| Crystal | Symmetry | Case | Method | Remark | Result | experiment |
|---|---|---|---|---|---|---|
| monoclinic Cr3Se4 | C2/m | uniaxial [010] strain of -1% | DFT (LDA) | - | magnetic moment 1.34 μB/atom | - |
| HfGeSi2O8 | Pm | - | DFT-PBEsol | - | cell parameter a 4.385 angstrom; b lattice parameter 2.871 angstrom; cell parameter along the c axis 8.925 angstrom; ρ 6.434 g cm⁻³; average distance from each atom to its closest neighbor 1.837 angstrom; β (conventional cell) 90.01 ° | - |
| Ga4N | P-43m | in the Fe4N lattice | DFT (LDA) | - | density of states N(E) averaged over approximately EF ± 0.2 eV 0.456 states/eV per atom | - |
| HfCs2S3 | P21/m | uniaxial [001] strain of -1.5% | HSE06@PBE | - | theoretical lowest direct bandgap 2.541 eV | - |
| SrAu5 | P6/mmm | - | DFT-PBEsol | - | ΔEf -0.44 eV atom⁻¹ | - |
| Lu2O3 | P6/mmm | - | GW (G₀W₀@PBE) | doubtful | theoretical band gap Eg 2.06 eV | Lu2O3 (cubic, Ia-3): band gap 5.8 eV |
| MoW2Si4Ge2 | C2 | (001) in-plane biaxial strain of -2.4% | DFT-PBE | - | average volume per atom 13.8 Å³ per atom | - |
| InLuN2 | P4/mmm | - | DFT-PBEsol | - | ΔEf -0.91 eV atom⁻¹ | - |
| TiNbGe2Si2 | C2 | -1.6% biaxial strain in the (100) plane | DFT (r2SCAN) | - | density of states N(E) averaged over approximately EF ± 0.2 eV 0.264 states/eV per atom | - |
| HfS2 (hafnium disulfide) | Pca21 | - | DFT (LDA) | - | ρ 7.204 g cm⁻³; average distance from each atom to its closest neighbor 2.485 angstrom; cell parameter a 6.272 angstrom; b lattice parameter 5.923 angstrom; cell parameter along the c axis 6.022 angstrom; minimum nearest-neighbour distance for Hf 2.443 angstrom | HfS2 (P-3m1): density 6.18 g/cm³ (pycnometry) |
| trigonal Te | P3221 | +1.6% biaxial strain in the (0001) plane | r²SCAN+D3(BJ) | - | lowest optical phonon frequency at Γ (imaginary shown as negative) 86.72 cm-1 | - |
| SnNiCuAu | Pmn21 | - | DFT-PBE | - | theoretical band gap Eg 0.00 eV | - |